{"compound": "Pr3Si6N11", "space_group": "No. 100", "method": "r²SCAN", "remark": "without LO-TO splitting", "highest optical phonon frequency at Γ [cm^-1]": 1162}
{"compound": "Pd2AuF8", "space_group": "No. 12", "method": "r²SCAN", "remark": "without LO-TO splitting", "highest optical phonon frequency at Γ [cm^-1]": 576}
{"compound": "Y3Ag2Al7", "space_group": "R-3m", "method": "r²SCAN", "remark": "without LO-TO splitting", "highest optical phonon frequency at Γ [cm^-1]": 407}
{"compound": "Zn4InAs3", "space_group": "No. 166", "method": "r²SCAN", "remark": "has imaginary modes; without LO-TO splitting", "highest optical phonon frequency at Γ [cm^-1]": 221}
{"compound": "ScRu6P4", "space_group": "P-6m2", "method": "r²SCAN", "remark": "without LO-TO splitting", "highest optical phonon frequency at Γ [cm^-1]": 452}
{"compound": "La2ZnCrO6", "space_group": "No. 2", "method": "r2SCAN+U", "remark": "without LO-TO splitting", "highest optical phonon frequency at Γ [cm^-1]": 708}
{"compound": "NaNO", "space_group": "No. 14", "method": "r²SCAN", "remark": "without LO-TO splitting", "highest optical phonon frequency at Γ [cm^-1]": 1367}
{"compound": "CdIn4I6", "space_group": "P4/mnc", "method": "r2SCAN+rVV10", "remark": "without LO-TO splitting", "highest optical phonon frequency at Γ [cm^-1]": 147}
{"compound": "Y(HCO2)3", "space_group": "No. 160", "method": "r²SCAN", "remark": "without LO-TO splitting", "highest optical phonon frequency at Γ [cm^-1]": 3068}
{"compound": "Ba6Y2Ti4O17", "space_group": "No. 194", "method": "r²SCAN", "remark": "has imaginary modes; without LO-TO splitting", "highest optical phonon frequency at Γ [cm^-1]": 894}
{"compound": "Li2RuF6", "space_group": "No. 136", "method": "r²SCAN", "remark": "without LO-TO splitting", "highest optical phonon frequency at Γ [cm^-1]": 643}
{"compound": "Li2SrTa2O7", "space_group": "Cmcm", "method": "r²SCAN", "remark": "without LO-TO splitting", "highest optical phonon frequency at Γ [cm^-1]": 923}